Simulation summary

## LaRuCoB2 (I-4m2), neutral B vacancy, 25-atom cell, from the pure elements
PBEsol results
formation energy: 2.6 eV

## Ru₂CoNi₃Al₆ intermetallic (P3m1, no. 156), neutral Al-on-Ni antisite defect (site 1 of 3), 36-atom host supercell, chemical potentials taken from the elemental phases
r2SCAN results
formation energy: 1.1 eV

## TaW₂S₄Se₂ (Cm, no. 8), neutral missing Se atom (next to 1 Ta and 2 W), 27-atom host supercell, chemical potentials taken from the elemental phases
rVV10 results
formation energy: 2.7 eV

## Cs2TcBr4I2 (I4/mmm), neutral Tc vacancy, 36-atom cell, from the pure elements
r2SCAN results
remark: doubtful: a missing or small moment may come from starting with too little spin, or none
formation energy: 2.9 eV

## O3-LiMoO₂, neutral missing Li atom, 28-atom host supercell, chemical potentials taken from the elemental phases
r2SCAN results
remark: doubtful: a reported test of magnetic order or of stability may not show what is said of it
formation energy: 1.7 eV

## ordered W₀.₅Mo₀.₅Rh (I4/mmm, no. 139), neutral Mo-on-W antisite defect, 32-atom host supercell, chemical potentials taken from the elemental phases
HSE06 results
remark: doubtful: it includes the strain energy of another functional's geometry
formation energy: 0.0 eV

## ordered Zr₀.₅Ti₀.₅TaSi₄ (Amm2, no. 38), neutral Si-on-Ta antisite defect, 36-atom host supercell, chemical potentials taken from the elemental phases
AM05 results
remark: doubtful: it includes the strain energy of another functional's geometry
formation energy: 2.7 eV

## La2CoZnBi (P4/mmm), neutral Zn-on-Bi antisite, 30-atom cell, from the pure elements
HSE06 results
remark: doubtful: it includes the strain energy of another functional's geometry
formation energy: 2.2 eV

## Y₂Pd₃CuGa₄ intermetallic (P4̄m2, no. 115), neutral missing Y atom, 30-atom host supercell, chemical potentials taken from the elemental phases
HSE06 results
remark: doubtful: it includes the strain energy of another functional's geometry
formation energy: 3.9 eV

## LuSb₂O₄Cl (P4/mmm, no. 123), neutral missing Cl atom, 32-atom host supercell, chemical potentials taken from the elemental phases
HSE06 results
remark: doubtful: it includes the strain energy of another functional's geometry
formation energy: 2.7 eV

## titanium aluminum phosphide (Ti₆Al₂P) (P6̄2m, no. 189), neutral missing Ti atom (13-fold site), 54-atom host supercell, chemical potentials taken from the elemental phases
PET-OMAD-S (machine-learned potential) results
formation energy: 2.7 eV

## Zn₃Al intermetallic (I4/mmm, no. 139), neutral Zn-on-Al antisite defect, 32-atom supercell, Zn-rich conditions
HSE06 results
remark: doubtful: it includes the strain energy of another functional's geometry
formation energy: 0.1 eV

## Y₂CS (R3̄m, no. 166), neutral missing S atom, 28-atom host supercell, chemical potentials taken from the elemental phases
PBEsol results
formation energy: 4.4 eV

## Zn₆S₅Te (C2, no. 5), neutral missing S atom (site 3 of 3), 36-atom host supercell, chemical potentials taken from the elemental phases
LDA results
remark: doubtful: it includes the strain energy of another functional's geometry
formation energy: 3.9 eV

## ordered Hf₀.₆Ti₀.₄S₀.₄Se₁.₆ (P3m1, no. 156), neutral missing Hf atom (site 3 of 3), 45-atom host supercell, chemical potentials taken from the elemental phases
BEEF-vdW results
remark: doubtful: it includes the strain energy of another functional's geometry
formation energy: 6.7 eV

## Al7P4Sb3 (R3), neutral Al vacancy (site 1 of 3), 42-atom cell, from the pure elements
MS-B86bl results
remark: doubtful: it includes the strain energy of another functional's geometry
formation energy: 4.7 eV